Simulation summary

ScPd2Ga4 in R-3m, -2% uniaxial strain along [11-20]; HSE; mean density of states in a window of roughly ±0.2 eV centred on EF 0.275 states/eV per atom; strain energy Es 2.188 meV per atom; σ (uniaxial, tension positive) -2.175 GPa
CrNi2Al in Pm-3m; r²SCAN (remark: not the ground state); volumetric mass density 6.733 g/cm3; average nearest-neighbour interatomic distance 2.477 angstrom; unit cell dimension a 5.786 angstrom
Mo2 S6 W1, atomically thin sheet, +3% equibiaxial in-plane strain; HISS; CBM depth below vacuum 4.92 eV
orthorhombic Br1 Cl1 F1 H3 Pb1 in Pnma, #62, under 4 GPa; r2SCAN+D3(BJ); hole effective mass (harmonic mean over directions) 0.934 m_0
monoclinic Cd1 Li2 S2 Se2 Si1 in Cc, #9, -1.5% isotropic strain within the (001) plane; GGA-PBEsol; calculated band gap 2.03 eV
rhombohedral As3 H4 Mn1 N1 S6 in R3, #146, under biaxial strain of +2.25% in the (0001) plane, other dimensions fixed; HSE (remark: doubtful); hole effective mass (harmonic mean over directions) 3.104 m_0
orthorhombic Ag3 I6 Rb1 in Cmmm, #65, under 6 GPa; LDA; mean density of states in a window of roughly ±0.2 eV centred on EF 0.574 states/eV per atom
CoLa2MnO6 in R-3; GGA-PBEsol; average volume per atom 11.3 Å³ per atom